Simulation summary

We ran MACE-MPA-0 (machine-learned potential) on the ordered Mg0.5Zn0.5Se0.75Te0.25 (0 1 0) surface [Cm] (t_film = 8.3 Å) and found that its surface formation energy is 0.32 J m-2.